Calculated properties

At the PBE0-D3(BJ)/SMD//B3LYP-D4 level, the aqueous oxidation of the Cd-Se bond of Cd(OH)(H2O)2-SeH (a cluster model of CdSe) by H2O2 (3 further explicit waters, etchant at 1 mol/L, multistep oxidation) (remark: this method missed its lab check; the metal has fewer neighbors than in many solids, so may react far more easily than its film; the metal may hold too few waters; ωB97M-V's barriers on metals are below measured ones) shows a ΔG‡ at 25 °C (maximum rise in G from the reactants or any prior minimum) of 102.9 kJ mol⁻¹ and a log₁₀(k$_{TST}$/s⁻¹) per bond (25 °C, [etchant] = 1 M) of -5.2.
At the LAK on r²SCAN geometries level, Zn$_2$SnO$_4$ (P$_{4122}$) with a 3.12% Sb fraction on the Zn sublattice (7.7×10²⁰ cm⁻³) (ordered neutral dopants, site CN = 4 (O neighbors), undoped-host lattice (r2SCAN), site sym. 2, w/o SOC) (remark: the same calculation in HSE06 missed its lab check) shows a c-axis electron conductivity mass of the pristine host under equivalent rigid-band n-type doping of 0.403 mₑ and an optical effective mass for E ⊥ c (pure host, rigid bands, equal electron count) of 0.398 mₑ.
At the HSE06-D3(BJ)//r²SCAN+rVV10 level, the reaction I* + H* → HI(g) (recombinative desorption) at two top atoms that face each other across a trough (Ge-I and Sn-H) on otherwise H-passivated Ge(110) surface (periodic surface cell, 1.36 nm²) (remark: r2SCAN+rVV10 missed its lab check on barriers; no saddle was found) shows a barrier height of 2.52 eV.
According to r²SCAN+rVV10, the band of the symmetric C-H stretch of CH3 bonded to C (one mode per cell) at the reacting site after the step O-H* + SiMe3(OEt) → O-SiMe2(OEt)* + CH4 on α-cristobalite SiO2(101) with 4.9 single silanols per nm² (1.6 nm² cell) (remark: not checked against measurements; the product may have lower forms) has an out-of-plane IR intensity per cell of 0.5 km/mol.
At the rev-vdW-DF2 level, SiHCl$_2$ adsorbed at Co/Si-terminated CoSi(100) with 3.2 nm⁻² of pre-adsorbed Me-amd (1.56 nm² cell, Me-amd: N,N'-dimethylacetamidinate) (remark: this method missed its lab check on clean surfaces; the layer has a lower arrangement that the search missed; the clean surface's cell may differ in width) shows a change in adsorption energy relative to the clean surface (positive = weaker binding) of 0.96 eV.
According to ωB97M-V/SMD//B3LYP-D4 with no outer waters, aqueous [Pd(C2H8N2)2]²⁺ (square planar, singlet, ligand bound by 4 amine N; ligand, in any protonation state: ethylenediamine) has an ε$_{HOMO}$ of -9.972 eV, an energy of the lowest unoccupied molecular orbital (which may be diffuse) of 0.531 eV, a gas-to-solution transfer energy (continuum solvent model) of -788.3 kJ mol⁻¹ and a μ about the COM of 0.00 D.
At the optB88-vdW//rev-vdW-DF2 level, CH$_3$NCH/NiAl(100) (Al-terminated) (remark: the same calculation in rev-vdW-DF2 missed its lab check) shows a formation energy referenced to gas-phase CH$_4$, NH$_3$ and H$_2$ of 0.48 eV.
According to rev-vdW-DF2, the band of the symmetric Si-Cl stretch of Cl bonded to Si (mixed with the motion of the slab's own bonds; Si-Si stretch of Si bonded to three Cl and Si; the lower in wavenumber of 2 such; one mode per cell) at the reacting site after the step SiHCl3(g) → SiCl3* + H* (at the two atoms of one dimer (bare Si and bare Si)) on clean 2×1-reconstructed Si(001) surface (supercell cross-section 2.4 nm²) (remark: the product may have lower forms) has a mean internuclear distance r of the bonds taking part in the stretch of 2.069 Å.
According to RPBE//rev-vdW-DF2, the reaction Rh(EtCp)(cod)* → Rh(cod)* + (EtCp)* on Rh(211) precovered with 7.9 O per nm² (1.78 nm² cell, cod: 1,5-cyclooctadiene) (remark: the reactant is unbound in this method, so this means little) has an intrinsic activation energy of the surface step, from the adsorbed reactant of 1.50 eV.
At the PBEsol ΔSCF on r²SCAN geometries level, phosphorus substituting for germanium paired with a germanium vacancy in quartz-type GeO$_2$ (charge -1, atom: O with 1 P at 1.47 Å, 1.5 Å from the defect) (remark: such values missed their lab check) shows an O 1s core-level shift (CLS) referenced to the ideal bulk crystal of -2.01 eV.
According to rev-vdW-DF2, atomic I adsorbed on Si-terminated tetragonal MoSi2(112) precovered with 3.6 (Cp) per nm² (1.65 nm² cell) (remark: the search may have missed a lower arrangement of the layer) has a Bader net charge Q$_{ads}$ of -0.41 e, a work function change upon adsorption, ΔΦ of 0.15 eV and a top harmonic vibrational frequency of the adsorbed species of 114 cm⁻¹.
At the HSE06 (relaxed in HSE06) level, H at an interstitial site in a-In$_2$O$_3$ (180-atom model no. 2, E$_F$ = E$_{CBM}$, chemical potential from ½H$_2$) (remark: a learned potential made the glass; the activation energy is too high, to judge by measurements) shows a formation plus migration energy for long-range diffusion, from the lowest-energy site, charge state +1 of -0.49 eV.
At the DFT (r2SCAN) level, MgZnO2 (Pmc21) with Zr on 3.12% of the Mg sites (6.6×10²⁰ cm⁻³) (ordered alloy, periodic array of neutral dopants, at the undoped r2SCAN lattice, no spin-orbit coupling) (remark: the same calculation in HSE06 missed its lab check) shows a calculated energy gap change due to doping, between the band edges of host character of -0.067 eV.
According to harmonic transition-state theory on r²SCAN+rVV10//rev-vdW-DF2, the reaction MoO2Cl2* + Si* → MoO2Cl* + SiCl* on Si-terminated Mo3Si(110) precovered with 11.8 O per nm² (cell cross-section 1.35 nm^2) (remark: the same calculation in rev-vdW-DF2 missed its lab check on clean surfaces' barriers; the surface itself rearranges; the layer rearranges into a higher form than its reference, and a lower one may exist; an adsorbed state may be short-lived; the layer has a lower arrangement that the search missed; the barrier may be too high, as the path starts above the reactants' lowest state) has a log10 of the site-normalized backward rate constant in s⁻¹ at unit coverages, 300 °C of -33.6.
According to rev-vdW-DF2, Al(CH3CH(CH2)CH3)2 adsorbed on Al-terminated D023-ZrAl3(110) (remark: this method missed its lab check; some starts fell apart, so it may be short-lived) has a formation energy referenced to solid Al and gas-phase CH$_4$ and H$_2$ of 4.06 eV.
At the DFT (PBEsol) level, W diffusion along the Σ13 (431)[$\bar{1}$11] STGB in bcc Mo (remark: the same calculation in r2SCAN missed its lab check) shows a diffusion activation energy along [$\bar{1}$11], including any defect formation of 2.87 eV, a diffusion activation energy along [2$\bar{5}$7], including any defect formation of 2.87 eV, an activation energy in the easiest direction minus the bulk value of -1.60 eV and an effective boundary activation energy with segregation, Q$_{gb}$ + E$_{seg}$, minus the bulk activation energy (lowest-Q direction) of -1.59 eV.